Computed values

We ran HSE06 ΔSCF on a Si atom (bonded to 1 O at 1.68 Å and 2 Si at 2.40 Å; 2.5 Å from the defect's centre; 1.3 Å into the Si from the interface) at a regular Si-Si bond with added H (charge -1; 1.2 Å into the Si from the interface) in a stack of nitrided Si(001)/SiO2 stack (remark: atoms' shifts narrowly missed their lab check; one small model of the interface; atoms move off their sites; the frozen core made Si's shifts 12% too large in test molecules) and found that its EB(Si 2p, with defect) − EB(Si 2p, same atom without defect) is -1.14 eV.

When a Si atom (bonded to 1 F at 1.59 Å and 3 C at 1.86 to 1.89 Å; bonded to the added F; 0.8 Å into the 4H-SiC from the interface at the Si face (0001) of 4H-SiC) at a Si dangling bond (backed by three C) with added F (charge 0; 0.1 Å into the 4H-SiC from the interface at the Si face (0001) of 4H-SiC) in a stack of SiO2 on the {0001} faces of 4H-SiC is calculated with r²SCAN ΔSCF on HSE06 geometries (remark: atoms' shifts narrowly missed their lab check; one small model of the interface; the frozen core made Si's shifts 12% too large in test molecules), the EB(Si 2p, with defect) − EB(Si 2p, same atom without defect) is 1.02 eV.

We ran HSE06 ΔSCF on r²SCAN geometries on the Pd_Si defect in diamond cubic Si (space group Fd-3m) (charge 0, atom: Si with 3 Si at 2.36 to 2.38 Å and 1 Pd at 2.37 Å, 2.4 Å from the defect) (remark: such values missed their lab check; the ground state's spin is unsure; one k-point can split like atoms by about 0.3 eV; the frozen core may make Si's shifts 10 to 20% too large) and found that its Si 2p binding energy shift with respect to the pristine bulk is 0.26 eV.